With HSE, we obtain for a neutral Te vacancy defect (v_Te) in orthorhombic SnPb3Se3Te (Amm2) (32-atom cell) a calculated gap between filled and empty levels of 0.056 eV. With PET-OMAD-S (machine-learned potential), we obtain for an Y atom occupying a La lattice site (Y_La) (9-fold site) in monoclinic La2Pt2Ge3 (lanthanum platinum germanide) (P21/m) (1 in 8) a substitution energy of 0.38 eV. Calculations on monoclinic La-Co-Sn compound La3Co2Sn7 (P2/m) with HSE yield a density of states within about 0.4 eV of the Fermi level of 0.464 states/eV per atom. Calculations on an I atom occupying a Cl lattice site (I_Cl) (site 1 of 3) in monoclinic CsCaMnCl6 (cesium calcium manganese chloride) (C2) (1 in 18) with PBEsol+DMFT yield a largest lasting moment of a d shell in the paramagnet of 4.197 μB and a largest instantaneous moment of a d shell of 4.282 μB. Calculations on Se substituting for S in Zr3N2S (P63/mmc) (1 in 6) with r2SCAN+SOC yield a density of states within about 0.4 eV of the Fermi level of 0.286 states/eV per atom. Calculations on a Cl atom occupying a S lattice site (Cl_S) in monoclinic Bi2Cu2LaS2O4 (C2/m) (1 in 8) with HISS yield a density of states within about 0.4 eV of the Fermi level of 0.191 states/eV per atom. With HSEsol, we obtain for Hf2CoSn (P21/m) a density of states within about 0.2 eV of the Fermi level of 0.523 states/eV per atom. With rVV10, we obtain for orthorhombic chromium selenide bromide (CrSeBr) (Pmmn) a Poisson's ratio (Hill average) of 0.218. Calculations on an Au atom occupying a Co lattice site (Au_Co) in monoclinic CoPtGe2 (cobalt platinum germanide) (P21/m) (1 in 8) with GGA-PBEsol yield a density of states within about 0.4 eV of the Fermi level of 0.331 states/eV per atom. With r²SCAN, we obtain for a Cd atom occupying an Al lattice site (Cd_Al) in cubic Li-Hf-Pt-Al compound LiHfPtAl (F-43m) (1 in 8) a largest spin moment on one atom of 0.097 μB. Calculations on a neutral Te vacancy in Ba4BiTeO (Cmcm) (28-atom cell) with r²SCAN yield a mean outward shift of the defect site's first shell of neighbours of 0.017 Å and a largest shift of a host atom of 0.146 Å. With GGA-PBEsol, we obtain for the (11-20) surface of BaBi2O6 (P-31m) (5.6 Å film) a surface energy of 0.82 J/m2. With HSE, we obtain for the (110) face of tetragonal Hf4CN3 (P4/mmm) (9.1 Å film) a density of states within about 0.2 eV of the Fermi level of 0.205 states/eV per atom. Calculations on a two-dimensional (2D) nanosheet of rhombohedral cadmium(II) chloride (CdCl2) (R-3m) (5 layers) with DFT-LDA yield an electron affinity of 4.26 eV. Calculations on a Bi atom occupying a Cd lattice site (Bi_Cd) (next to 2 S and 2 Se) in tetragonal Cd4S3Se (P-4m2) (1 in 16) with PET-OMat-S+D3(BJ) (machine-learned potential) yield a substitution energy of 1.56 eV. With AM05, we obtain for a neutral Pt vacancy defect (v_Pt) in tetragonal CaPt4Si2 (calcium platinum silicide) (P42/mnm) (28-atom cell, from the pure elements) (remark: doubtful: it includes the strain energy of another functional's geometry) a formation energy of 2.00 eV.